{"compound": "ordered Ga0.5Al0.5N", "space_group": "R3m, rhombohedral", "method": "PET-OMAD-S (machine-learned potential)", "ΔE relative to the P-4m2 configuration [meV atom⁻¹]": 3.668}
{"compound": "ordered InSb0.5As0.5", "space_group": "F-43m, cubic", "method": "PET-OMat-S (machine-learned potential)", "ΔE relative to the P-4m2 configuration [meV atom⁻¹]": 3.696}
{"compound": "LiAlI4", "space_group": "P21/m, monoclinic", "method": "PET-OMat-S+D3(BJ) (machine-learned potential)", "ΔE relative to the P-4m2 configuration [meV atom⁻¹]": -158.2}
{"compound": "ordered AlP0.5Sb0.5", "space_group": "R3m, rhombohedral", "method": "GGA-PBE", "ΔE relative to the P-4m2 configuration [meV atom⁻¹]": 14.81}
{"compound": "ordered AlSb0.5As0.5", "space_group": "F-43m, cubic", "method": "r²SCAN", "remark": "doubtful: it includes the strain energy of another functional's geometry", "ΔE relative to the P-4m2 configuration [meV atom⁻¹]": 7.331}
{"compound": "ordered InP0.25As0.75", "space_group": "I-42m, tetragonal", "method": "revTPSS", "remark": "doubtful: it includes the strain energy of another functional's geometry", "ΔE relative to the P-4m2 configuration [meV atom⁻¹]": -0.756}
{"compound": "Ga2PN", "space_group": "Ima2, orthorhombic", "system": "ordered variant in C2", "method": "PBE+D3", "remark": "doubtful: it includes the strain energy of another functional's geometry", "ΔE relative to the P-4m2 configuration [meV atom⁻¹]": 17.76}
{"compound": "ordered GaP0.5As0.5", "space_group": "F-43m, cubic", "method": "GFN1-xTB (tight binding)", "ΔE relative to the P-4m2 configuration [meV atom⁻¹]": 3.329}
{"compound": "ordered In0.5Ga0.5Sb", "space_group": "F-43m, cubic", "method": "r2SCAN0", "remark": "doubtful: it includes the strain energy of another functional's geometry", "ΔE relative to the P-4m2 configuration [meV atom⁻¹]": 9.896}
{"compound": "CuZnO2", "space_group": "Ima2, orthorhombic", "method": "LDA", "remark": "doubtful: it includes the strain energy of another functional's geometry", "ΔE relative to the P-4m2 configuration [meV atom⁻¹]": -13.49}
{"compound": "ordered Zr0.25Hf0.75O2", "space_group": "I-42d, tetragonal", "method": "MS2", "remark": "doubtful: it includes the strain energy of another functional's geometry", "ΔE relative to the P-4m2 configuration [meV atom⁻¹]": 0.370}
{"compound": "Mg2Co3Ni3C2", "space_group": "P4mm, tetragonal", "method": "r²SCAN", "remark": "doubtful: it includes the strain energy of another functional's geometry", "ΔE relative to the P-4m2 configuration [meV atom⁻¹]": -8.230}
{"compound": "PbSiGe2", "space_group": "Ima2", "system": "C2 order", "method": "optB88-vdW", "remark": "doubtful: it includes the strain energy of another functional's geometry", "ΔE relative to the P-4m2 configuration [meV atom⁻¹]": 9.660}
{"compound": "ordered Al0.5Ga0.5As", "space_group": "Ima2, orthorhombic", "method": "MACE-MPA-0 (machine-learned potential)", "ΔE relative to the P-4m2 configuration [meV atom⁻¹]": 0.383}
{"compound": "ordered In0.25Ga0.75Sb", "space_group": "P-4m2, tetragonal", "system": "ordered variant in Pmm2", "method": "GGA-PBEsol", "ΔE relative to the P-4m2 configuration [meV atom⁻¹]": -0.001}
{"compound": "AlGaPAs", "space_group": "C2, monoclinic", "method": "GFN1-xTB (tight binding)", "ΔE relative to the P-4m2 configuration [meV atom⁻¹]": -14.42}
{"compound": "Sc2Ru3Cu3C2", "space_group": "P4mm, tetragonal", "method": "GGA-PBE", "remark": "doubtful", "ΔE relative to the P-4m2 configuration [meV atom⁻¹]": -15.86}
{"compound": "ordered Al0.5In0.5Sb", "space_group": "Ima2, orthorhombic", "method": "LDA", "ΔE relative to the P-4m2 configuration [meV atom⁻¹]": 2.995}
{"compound": "ordered Ga0.5Al0.5Sb", "space_group": "F-43m, cubic", "method": "GGA-PBE", "ΔE relative to the P-4m2 configuration [meV atom⁻¹]": -0.761}
{"compound": "ordered HgS0.75Te0.25", "space_group": "I-42m, tetragonal", "system": "ordered variant in I-42m", "method": "GGA-PBEsol", "ΔE relative to the P-4m2 configuration [meV atom⁻¹]": -1.525}
{"compound": "CdZnS2", "space_group": "R3m", "method": "PBE+D3(BJ)", "remark": "doubtful: it includes the strain energy of another functional's geometry", "ΔE relative to the P-4m2 configuration [meV atom⁻¹]": 15.67}
{"compound": "ordered ZnS0.5Se0.5", "space_group": "F-43m, cubic", "method": "Stillinger-Weber (force field)", "ΔE relative to the P-4m2 configuration [meV atom⁻¹]": 2.110}
{"compound": "TiSi3O8", "space_group": "I-42d", "system": "I-4 order", "method": "r2SCAN+D3(BJ)-ATM", "ΔE relative to the P-4m2 configuration [meV atom⁻¹]": -15.59}
{"compound": "HgCdTe2", "space_group": "R3m", "method": "rev-vdW-DF2", "ΔE relative to the P-4m2 configuration [meV atom⁻¹]": -0.885}
{"compound": "ordered In0.75Al0.25P", "space_group": "I212121, orthorhombic", "method": "GGA-PBEsol", "ΔE relative to the P-4m2 configuration [meV atom⁻¹]": -4.875}
{"compound": "ordered Hf0.25Zr0.75O2", "space_group": "C2/c, monoclinic", "method": "GGA-PBE", "ΔE relative to the P-4m2 configuration [meV atom⁻¹]": -0.156}
{"compound": "ordered Ga0.5Al0.5P", "space_group": "R3m, rhombohedral", "method": "GGA-PBEsol", "ΔE relative to the P-4m2 configuration [meV atom⁻¹]": -0.790}
{"compound": "SnGe3", "space_group": "I-42d", "method": "WC", "remark": "doubtful: it includes the strain energy of another functional's geometry", "ΔE relative to the P-4m2 configuration [meV atom⁻¹]": -16.29}
{"compound": "ordered MgS0.5Se0.5", "space_group": "Ima2, orthorhombic", "method": "GGA-PBE", "ΔE relative to the P-4m2 configuration [meV atom⁻¹]": 1.128}
{"compound": "ordered AlP0.5As0.5", "space_group": "R3m, rhombohedral", "method": "GGA-PBEsol", "ΔE relative to the P-4m2 configuration [meV atom⁻¹]": 1.515}
{"compound": "ordered Ga0.25Al0.75Sb", "space_group": "I212121, orthorhombic", "method": "LDA", "ΔE relative to the P-4m2 configuration [meV atom⁻¹]": 0.265}
{"compound": "ordered CdSe0.5S0.5", "space_group": "F-43m, cubic", "method": "revPBE", "remark": "doubtful: it includes the strain energy of another functional's geometry", "ΔE relative to the P-4m2 configuration [meV atom⁻¹]": 1.571}